Calculated properties

* Y6Sc4InGaN12 (C2/m, No. 12): HSE06 (remark: doubtful: it includes the strain energy of another functional's geometry) energy of mixing ΔE_mix (reference states: Y3Sc2InN6 and Y3Sc2GaN6, both in space group P2/m) 0.420 meV/atom